Calculated properties

LaPtGe (I41md) by r2SCAN -> density of states within about 0.4 eV of the Fermi level 0.590 states/eV per atom
LuTlPI, sheet, 180°-twisted bilayer, Tl-on-I stacking by rVV10 (remark: doubtful) -> ionization potential 5.5 eV
BiSbSe3, sheet, 180°-twisted bilayer, Se-on-Sb stacking by vdW-DF-C09 -> binding energy of the two layers 0.402 J/m²
zinc-blende GaN by PBEsol+D3(BJ) -> hole mass (harmonic mean over directions) 0.357 m_e [measured: GaN (wurtzite, P63mc): hole mass 0.8 m_e (approximate)]
Nb6IrAu (Pm-3), (1,1) superlattice by PBE -> density 11.19 g/cm³, mean distance to the nearest neighbour 2.637 Å, lattice constant a 5.199 Å, mean distance from Au to its 12 nearest neighbours 2.918 Å, mean distance from Ir to its 12 nearest neighbours 2.895 Å
B3 AlP by GFN1-xTB (tight binding) -> volume 21 Å³ per atom
MoTe2, sheet, two layers, parallel, Te over a hollow by PBE (remark: doubtful) -> electron affinity 3.8 eV
GaS, sheet, two monolayers stacked with a 180° twist, sulfur over hollow sites by optB88-vdW -> electron affinity 3.8 eV
WS2, sheet, 180°-twisted bilayer, S-on-W stacking by rev-vdW-DF2 -> binding energy of the two layers 0.400 J/m²
ordered GaSe0.5S0.5, sheet, 2L, parallel, top-layer S over bottom-layer Se by rSCAN (remark: doubtful) -> electron affinity 3.6 eV
KLaTiRuO6 (P4mm), (1,1) superlattice by MACE-MPA-0 (machine-learned potential) -> elastic Debye temperature 489.0 K
GeBi2SeTe3, sheet, 180°-twisted bilayer, Te-on-Se stacking by rev-vdW-DF2 (remark: doubtful) -> work function 4.4 eV